DFT results

P in Amm2 by r2SCAN+rVV10 => closest P–P contact distance 2.14 angstrom
CaLa2Au in Cmcm by r²SCAN => La–Au nearest-neighbor distance 3.03 angstrom, Ca–Au nearest-neighbor distance 3.26 angstrom
Ti2VTe4 in Cm by r²SCAN => Ti–Te nearest-neighbor distance 2.69 angstrom, V–Te nearest-neighbor distance 2.75 angstrom
RbCrTe2 in P-3m1 by r2SCAN+rVV10 => Cr–Te nearest-neighbor distance 2.79 angstrom, Rb–Te nearest-neighbor distance 3.60 angstrom
Sc2BiAs in R-3m by r²SCAN => Sc–As nearest-neighbor distance 2.76 angstrom, Sc–Bi nearest-neighbor distance 2.98 angstrom
Rb3Ag2CrCl9 in P-3m1 by r2SCAN+U+rVV10 => Cr–Cl nearest-neighbor distance 2.37 angstrom, Ag–Cl nearest-neighbor distance 2.53 angstrom, Rb–Cl nearest-neighbor distance 3.52 angstrom
Pr2MoTe4O14 in P-1 by r²SCAN => Mo–O nearest-neighbor distance 1.74 angstrom, Te–O nearest-neighbor distance 1.83 angstrom, Pr–O nearest-neighbor distance 2.31 angstrom
CaCo2Ga5 in Immm by r²SCAN => Co–Ga nearest-neighbor distance 2.26 angstrom, Ca–Ga nearest-neighbor distance 3.25 angstrom
Ta5SnB2 in I4/mcm by r²SCAN => closest B–B contact distance 2.30 angstrom, Ta–B nearest-neighbor distance 2.43 angstrom, Ta–Sn nearest-neighbor distance 2.78 angstrom
Mn6Ga3C2N in C2/m by r²SCAN => Mn–C nearest-neighbor distance 1.99 angstrom, Mn–N nearest-neighbor distance 2.00 angstrom, Mn–Ga nearest-neighbor distance 2.66 angstrom
Na2Fe(AsO4)(CO3) in P2_1/m by r2SCAN+U => C–O nearest-neighbor distance 1.25 angstrom, As–O nearest-neighbor distance 1.68 angstrom, Fe–O nearest-neighbor distance 1.99 angstrom, Na–O nearest-neighbor distance 2.25 angstrom
C22H8F14N2O4 in P-1 by r2SCAN+rVV10 => C–H nearest-neighbor distance 1.08 angstrom, C–O nearest-neighbor distance 1.21 angstrom, C–F nearest-neighbor distance 1.33 angstrom, closest C–C contact distance 1.38 angstrom, C–N nearest-neighbor distance 1.40 angstrom
Sc6CrBi2 in P-62m by r²SCAN => Sc–Cr nearest-neighbor distance 2.76 angstrom, Sc–Bi nearest-neighbor distance 3.03 angstrom
Ca2Ir3Ga9 in C2/c by r²SCAN => Ir–Ga nearest-neighbor distance 2.56 angstrom, Ca–Ga nearest-neighbor distance 3.03 angstrom
Ca2CoTiO6 in P2_1/c by r2SCAN+U => Co–O nearest-neighbor distance 1.87 angstrom, Ti–O nearest-neighbor distance 1.94 angstrom, Ca–O nearest-neighbor distance 2.34 angstrom
LaRhAuAl2 in P4/nmm by r²SCAN => Rh–Al nearest-neighbor distance 2.47 angstrom, Au–Al nearest-neighbor distance 2.60 angstrom, La–Rh nearest-neighbor distance 3.29 angstrom
La2IrAu3Al4 in P-4m2 by r²SCAN => Au–Al nearest-neighbor distance 2.54 angstrom, Ir–Al nearest-neighbor distance 2.54 angstrom, La–Au nearest-neighbor distance 3.35 angstrom
Rb3GdBr2Cl4 in C2 by r2SCAN+rVV10 => Gd–Cl nearest-neighbor distance 2.67 angstrom, Gd–Br nearest-neighbor distance 2.85 angstrom, Rb–Cl nearest-neighbor distance 3.21 angstrom
RbCuPuBr6 in C2/c by r2SCAN+U+rVV10 => Cu–Br nearest-neighbor distance 2.48 angstrom, Pu–Br nearest-neighbor distance 2.78 angstrom, Rb–Br nearest-neighbor distance 3.35 angstrom
Na3LiCe3S8 in R-3m by r²SCAN => Ce–S nearest-neighbor distance 2.70 angstrom, Li–S nearest-neighbor distance 2.76 angstrom, Na–S nearest-neighbor distance 2.88 angstrom
LaMg6Ag4 in P-6m2 by r²SCAN => Mg–Ag nearest-neighbor distance 2.74 angstrom, La–Mg nearest-neighbor distance 3.53 angstrom
Y2Pt4AlSn3 in P-4m2 by r²SCAN => Pt–Sn nearest-neighbor distance 2.56 angstrom, Pt–Al nearest-neighbor distance 2.60 angstrom, Y–Sn nearest-neighbor distance 3.34 angstrom
ZrNi2Zn3 in P6/mmm by r²SCAN => closest Zn–Zn contact distance 2.44 angstrom, Ni–Zn nearest-neighbor distance 2.47 angstrom, Zr–Ni nearest-neighbor distance 2.82 angstrom
C28H34N4O4 in P-1 by r2SCAN+rVV10 => C–H nearest-neighbor distance 1.08 angstrom, C–N nearest-neighbor distance 1.30 angstrom, C–O nearest-neighbor distance 1.35 angstrom, closest C–C contact distance 1.38 angstrom
LaZrIn2 in Pmmm by r²SCAN => closest In–In contact distance 3.04 angstrom, Zr–In nearest-neighbor distance 3.15 angstrom, closest La–La contact distance 3.28 angstrom
Li6IrO6 in R-3 by r²SCAN => Li–O nearest-neighbor distance 1.93 angstrom, Ir–O nearest-neighbor distance 1.94 angstrom
NbVFe4 in F-43m by r²SCAN => closest Fe–Fe contact distance 2.40 angstrom, Nb–Fe nearest-neighbor distance 2.81 angstrom, V–Fe nearest-neighbor distance 2.81 angstrom
RbCuHg2I6 in P1 by r2SCAN+rVV10 => Cu–I nearest-neighbor distance 2.53 angstrom, Hg–I nearest-neighbor distance 2.68 angstrom, Rb–I nearest-neighbor distance 3.57 angstrom
YHf2P3 in P-3m1 by r²SCAN => Hf–P nearest-neighbor distance 2.62 angstrom, Y–P nearest-neighbor distance 2.78 angstrom
Y5RuIr2 in Pbam by r²SCAN => Y–Ru nearest-neighbor distance 2.71 angstrom, Y–Ir nearest-neighbor distance 2.88 angstrom
LiCr2Se4 in P2/m by r²SCAN => Cr–Se nearest-neighbor distance 2.52 angstrom, Li–Se nearest-neighbor distance 2.70 angstrom
Cu2Sn3 in P6_3/mmc by r²SCAN => closest Cu–Cu contact distance 2.52 angstrom, Cu–Sn nearest-neighbor distance 2.70 angstrom